{"compound": "amorphous InGaZnO4", "system": "O atom (neighbours Zn at 2.02 Å (which has 4 O), In at 2.10 Å (5 O), In at 2.14 Å (4 O), In at 2.21 Å (5 O); 2.66 Å from the defect) at an O vacancy (charge +1; the missing O was bonded to 3 In; nearest metals In at 1.9 Å, In at 2.0 Å, In at 2.2 Å, Zn at 3.1 Å and In at 3.2 Å)", "method": "HSE06 on r2SCAN geometries", "remark": "not checked against measurements; a learned potential made the glass; it may ionize in a larger cell; this form is never the stable one in HSE06", "Fermi contact coupling A_iso of ¹⁷O [MHz]": -89.0, "principal ¹⁷O hyperfine coupling constant of smallest magnitude [MHz]": -75.0, "¹⁷O hyperfine principal value (intermediate in magnitude) [MHz]": -75.0, "¹⁷O hyperfine coupling Azz (largest-magnitude principal value) [MHz]": -118}
{"compound": "amorphous Ga2O3", "system": "O atom (neighbours Ga at 1.88 Å (which has 5 O), Ga at 1.91 Å (6 O), Ga at 1.94 Å (4 O); 2.69 Å from the defect) at an O vacancy (charge +1; the missing O was bonded to 3 Ga; nearest metals Ga at 1.7 Å, Ga at 1.7 Å, Ga at 2.5 Å, Ga at 3.1 Å and Ga at 3.1 Å)", "method": "r2SCAN meta-GGA", "remark": "not checked against measurements; a learned potential made the glass; this form is never the stable one in HSE06", "Fermi contact coupling A_iso of ¹⁷O [MHz]": -111, "principal ¹⁷O hyperfine coupling constant of smallest magnitude [MHz]": -92.0, "¹⁷O hyperfine principal value (intermediate in magnitude) [MHz]": -93.0, "¹⁷O hyperfine coupling Azz (largest-magnitude principal value) [MHz]": -148}
{"compound": "In2O3 in the amorphous phase", "system": "O atom (neighbours In at 2.08 Å (which has 5 O), In at 2.21 Å (6 O), In at 2.27 Å (4 O), In at 2.35 Å (6 O); 3.32 Å from the defect) at an O vacancy (charge +1; the missing O was bonded to 3 In; nearest metals In at 2.0 Å, In at 2.1 Å, In at 2.5 Å, In at 3.4 Å and In at 3.7 Å)", "method": "r2SCAN meta-GGA", "remark": "not checked against measurements; a learned potential made the glass; this form is never the stable one in HSE06", "Fermi contact coupling A_iso of ¹⁷O [MHz]": -35.8, "principal ¹⁷O hyperfine coupling constant of smallest magnitude [MHz]": -23.1, "¹⁷O hyperfine principal value (intermediate in magnitude) [MHz]": -23.2, "¹⁷O hyperfine coupling Azz (largest-magnitude principal value) [MHz]": -61.0}
{"compound": "amorphous gallium zinc oxide with an atomic Ga:Zn ratio of 1:1", "system": "O atom (neighbours Ga at 1.83 Å (which has 2 O), Ga at 1.86 Å (4 O), Ga at 1.93 Å (5 O); 2.95 Å from the defect) at an O vacancy holding one H (charge 0; as H on metal; the missing O was bonded to 2 Ga and 1 Zn; nearest metals Ga at 1.6 Å, Ga at 1.9 Å, Zn at 2.5 Å, Zn at 3.0 Å and Zn at 3.3 Å)", "method": "r2SCAN meta-GGA", "remark": "not checked against measurements; a learned potential made the glass; this form is never the stable one in HSE06", "Fermi contact coupling A_iso of ¹⁷O [MHz]": -41.2, "principal ¹⁷O hyperfine coupling constant of smallest magnitude [MHz]": -27.1, "¹⁷O hyperfine principal value (intermediate in magnitude) [MHz]": -28.2, "¹⁷O hyperfine coupling Azz (largest-magnitude principal value) [MHz]": -68.2}
{"compound": "amorphous indium zinc oxide with an atomic In:Zn ratio of 1:2", "system": "O atom (neighbours Zn at 1.98 Å (which has 4 O), Zn at 2.02 Å (4 O), Zn at 2.12 Å (4 O), In at 2.15 Å (5 O); 2.67 Å from the defect) at an O vacancy holding two H (charge +1; as two H on metals; the missing O was bonded to 1 In and 3 Zn; nearest metals Zn at 1.7 Å, In at 1.9 Å, Zn at 2.2 Å, Zn at 2.7 Å and In at 3.2 Å)", "method": "r2SCAN meta-GGA", "remark": "a learned potential made the glass; this form is never the stable one in HSE06", "Fermi contact coupling A_iso of ¹⁷O [MHz]": -11.7, "principal ¹⁷O hyperfine coupling constant of smallest magnitude [MHz]": -0.7, "¹⁷O hyperfine principal value (intermediate in magnitude) [MHz]": -0.9, "¹⁷O hyperfine coupling Azz (largest-magnitude principal value) [MHz]": -33.5}
{"compound": "In-Ga-Zn oxide (amorphous, 1:4:1 metal atomic ratio)", "system": "O atom (neighbours Ga at 1.82 Å (which has 4 O), Ga at 1.85 Å (3 O), Zn at 1.89 Å (4 O); 2.93 Å from the defect) at an O vacancy (charge +1; the missing O was bonded to 1 In and 2 Ga; nearest metals Ga at 1.7 Å, Ga at 2.2 Å, In at 2.5 Å, Ga at 3.1 Å and Ga at 3.4 Å)", "method": "HSE06 on r2SCAN geometries", "remark": "not checked against measurements; a learned potential made the glass; this form is never the stable one in HSE06", "Fermi contact coupling A_iso of ¹⁷O [MHz]": -48.5, "principal ¹⁷O hyperfine coupling constant of smallest magnitude [MHz]": -35.8, "¹⁷O hyperfine principal value (intermediate in magnitude) [MHz]": -36.5, "¹⁷O hyperfine coupling Azz (largest-magnitude principal value) [MHz]": -73.1}
{"compound": "amorphous In-Ga-Zn oxide (In:Ga:Zn = 3:2:1)", "system": "O atom (neighbours In at 2.05 Å (which has 5 O), In at 2.15 Å (5 O), In at 2.16 Å (6 O); 3.01 Å from the defect) at an O vacancy (charge +1; the missing O was bonded to 2 In and 1 Ga; nearest metals In at 1.8 Å, In at 2.1 Å, Ga at 2.3 Å, In at 3.0 Å and Ga at 3.4 Å)", "method": "HSE06 on r2SCAN geometries", "remark": "not checked against measurements; a learned potential made the glass; it may ionize in a larger cell; this form is never the stable one in HSE06", "Fermi contact coupling A_iso of ¹⁷O [MHz]": -51.3, "principal ¹⁷O hyperfine coupling constant of smallest magnitude [MHz]": -45.6, "¹⁷O hyperfine principal value (intermediate in magnitude) [MHz]": -45.7, "¹⁷O hyperfine coupling Azz (largest-magnitude principal value) [MHz]": -62.5}
{"compound": "amorphous indium zinc oxide with an atomic In:Zn ratio of 1:5", "system": "O atom (neighbours Zn at 1.99 Å (which has 4 O), Zn at 2.06 Å (5 O), In at 2.10 Å (5 O), In at 2.19 Å (4 O); 3.26 Å from the defect) at an O vacancy (charge +1; the missing O was bonded to 2 In and 2 Zn; nearest metals In at 2.0 Å, Zn at 2.1 Å, In at 2.5 Å, Zn at 2.6 Å and Zn at 3.4 Å)", "method": "HSE06 on r2SCAN geometries", "remark": "not checked against measurements; a learned potential made the glass; it may ionize in a larger cell; this form is never the stable one in HSE06", "Fermi contact coupling A_iso of ¹⁷O [MHz]": -93.0, "principal ¹⁷O hyperfine coupling constant of smallest magnitude [MHz]": -82.0, "¹⁷O hyperfine principal value (intermediate in magnitude) [MHz]": -82.0, "¹⁷O hyperfine coupling Azz (largest-magnitude principal value) [MHz]": -113}
{"compound": "amorphous In-Ga-Zn oxide (In:Ga:Zn = 2:3:1)", "system": "O atom (neighbours Ga at 1.91 Å (which has 3 O), Zn at 1.95 Å (4 O), In at 2.37 Å (5 O), In at 2.38 Å (5 O); 2.19 Å from the defect) at an O vacancy (charge +1; the missing O was bonded to 2 In and 2 Ga; nearest metals Ga at 1.8 Å, Ga at 2.1 Å, In at 2.2 Å, In at 2.5 Å and Zn at 3.3 Å)", "method": "r2SCAN meta-GGA", "remark": "not checked against measurements; a learned potential made the glass; this form is never the stable one in HSE06", "Fermi contact coupling A_iso of ¹⁷O [MHz]": -99.0, "principal ¹⁷O hyperfine coupling constant of smallest magnitude [MHz]": -85.0, "¹⁷O hyperfine principal value (intermediate in magnitude) [MHz]": -85.0, "¹⁷O hyperfine coupling Azz (largest-magnitude principal value) [MHz]": -126}
{"compound": "In-Ga-Zn oxide (amorphous, 1:3:2 metal atomic ratio)", "system": "O atom (neighbours Ga at 1.88 Å (which has 3 O), Ga at 2.01 Å (4 O), Zn at 2.07 Å (5 O), In at 2.30 Å (5 O); 2.92 Å from the defect) at an O vacancy (charge +1; the missing O was bonded to 2 Ga and 1 Zn; nearest metals Ga at 1.7 Å, Ga at 1.8 Å, Zn at 2.0 Å, Ga at 2.7 Å and Zn at 3.4 Å)", "method": "HSE06 on r2SCAN geometries", "remark": "not checked against measurements; a learned potential made the glass; this form is never the stable one in HSE06", "Fermi contact coupling A_iso of ¹⁷O [MHz]": -47.7, "principal ¹⁷O hyperfine coupling constant of smallest magnitude [MHz]": -36.2, "¹⁷O hyperfine principal value (intermediate in magnitude) [MHz]": -36.5, "¹⁷O hyperfine coupling Azz (largest-magnitude principal value) [MHz]": -70.3}
{"compound": "amorphous Ga-Zn oxide (Ga:Zn = 5:1)", "system": "O atom (neighbours Ga at 1.85 Å (which has 4 O), Ga at 1.90 Å (4 O), Zn at 2.16 Å (4 O), Ga at 2.17 Å (4 O); 2.48 Å from the defect) at an O vacancy holding one H (charge 0; as H on metal; the missing O was bonded to 2 Ga and 1 Zn; nearest metals Ga at 1.8 Å, Zn at 2.0 Å, Ga at 2.2 Å, Ga at 2.6 Å and Ga at 2.8 Å)", "method": "LAK on r2SCAN geometries", "remark": "not checked against measurements; a learned potential made the glass; this form is never the stable one in HSE06", "Fermi contact coupling A_iso of ¹⁷O [MHz]": -60.9, "principal ¹⁷O hyperfine coupling constant of smallest magnitude [MHz]": -54.4, "¹⁷O hyperfine principal value (intermediate in magnitude) [MHz]": -54.5, "¹⁷O hyperfine coupling Azz (largest-magnitude principal value) [MHz]": -73.7}
{"compound": "amorphous indium gallium oxide with an atomic In:Ga ratio of 1:1", "system": "O atom (neighbours In at 2.14 Å (which has 6 O), In at 2.16 Å (4 O), In at 2.21 Å (5 O); 2.85 Å from the defect) at an O vacancy (charge +1; the missing O was bonded to 2 In and 1 Ga; nearest metals In at 2.1 Å, In at 2.3 Å, Ga at 3.3 Å, In at 3.4 Å and In at 3.6 Å)", "method": "r2SCAN meta-GGA", "remark": "not checked against measurements; a learned potential made the glass; it may ionize in a larger cell; this form is never the stable one in HSE06", "Fermi contact coupling A_iso of ¹⁷O [MHz]": -62.4, "principal ¹⁷O hyperfine coupling constant of smallest magnitude [MHz]": -53.1, "¹⁷O hyperfine principal value (intermediate in magnitude) [MHz]": -53.3, "¹⁷O hyperfine coupling Azz (largest-magnitude principal value) [MHz]": -80.7}
{"compound": "In-Ga-Zn oxide (amorphous, 1:3:6 metal atomic ratio)", "system": "O atom (neighbours Zn at 1.93 Å (which has 3 O), Zn at 1.95 Å (4 O), Zn at 2.00 Å (4 O), Zn at 2.00 Å (5 O); 2.51 Å from the defect) at interstitial H (charge 0; as H on metal; nearest metals Zn at 1.7 Å, Zn at 1.7 Å, Ga at 2.8 Å, Zn at 2.8 Å and Zn at 3.1 Å)", "method": "r2SCAN meta-GGA", "remark": "a learned potential made the glass; the structure isn't a minimum in HSE06; this form is never the stable one in HSE06", "Fermi contact coupling A_iso of ¹⁷O [MHz]": -25.6, "principal ¹⁷O hyperfine coupling constant of smallest magnitude [MHz]": -7.9, "¹⁷O hyperfine principal value (intermediate in magnitude) [MHz]": -8.1, "¹⁷O hyperfine coupling Azz (largest-magnitude principal value) [MHz]": -60.8}
{"compound": "In-Ga-Zn oxide (amorphous, 3:1:2 metal atomic ratio)", "system": "O atom (neighbours Ga at 1.88 Å (which has 4 O), Zn at 1.96 Å (4 O), In at 2.22 Å (6 O), In at 2.33 Å (5 O); 4.13 Å from the defect) at an O vacancy holding one H (charge 0; as H on metal; the missing O was bonded to 2 In, 1 Ga and 1 Zn; nearest metals Zn at 1.9 Å, Ga at 2.0 Å, In at 2.1 Å, In at 2.2 Å and Ga at 3.7 Å)", "method": "LAK on r2SCAN geometries", "remark": "not checked against measurements; a learned potential made the glass; it may ionize in a larger cell; this form is never the stable one in HSE06", "Fermi contact coupling A_iso of ¹⁷O [MHz]": -55.6, "principal ¹⁷O hyperfine coupling constant of smallest magnitude [MHz]": -48.6, "¹⁷O hyperfine principal value (intermediate in magnitude) [MHz]": -48.8, "¹⁷O hyperfine coupling Azz (largest-magnitude principal value) [MHz]": -69.4}
{"compound": "amorphous In-Ga-Zn oxide (In:Ga:Zn = 1:1:4)", "system": "O atom (neighbours Zn at 1.97 Å (which has 5 O), Zn at 1.97 Å (4 O), Zn at 2.00 Å (4 O); H at 2.26 Å; 2.26 Å from the defect) with the most spin in its sphere at interstitial H (charge 0; as H on metal; nearest metals Zn at 1.8 Å, Zn at 1.9 Å, Zn at 2.9 Å, Zn at 2.9 Å and Ga at 3.2 Å)", "method": "HSE06 on r2SCAN geometries", "remark": "a learned potential made the glass; this form is never the stable one in HSE06", "Fermi contact coupling A_iso of ¹⁷O [MHz]": -55.0, "principal ¹⁷O hyperfine coupling constant of smallest magnitude [MHz]": -6.0, "¹⁷O hyperfine principal value (intermediate in magnitude) [MHz]": -7.0, "¹⁷O hyperfine coupling Azz (largest-magnitude principal value) [MHz]": -154}
{"compound": "In-Ga-Zn oxide (amorphous, 1:1:2 metal atomic ratio)", "system": "O atom (neighbours Zn at 1.82 Å (which has 3 O), Zn at 1.91 Å (4 O), In at 2.06 Å (5 O); 3.4 Å from the defect) at an O vacancy (charge +1; the missing O was bonded to 1 In and 3 Zn; nearest metals Zn at 1.9 Å, In at 1.9 Å, Zn at 2.3 Å, Zn at 2.5 Å and Zn at 3.5 Å)", "method": "LAK on r2SCAN geometries", "remark": "not checked against measurements; a learned potential made the glass; this form is never the stable one in HSE06", "Fermi contact coupling A_iso of ¹⁷O [MHz]": -41.2, "principal ¹⁷O hyperfine coupling constant of smallest magnitude [MHz]": -26.3, "¹⁷O hyperfine principal value (intermediate in magnitude) [MHz]": -26.6, "¹⁷O hyperfine coupling Azz (largest-magnitude principal value) [MHz]": -70.7}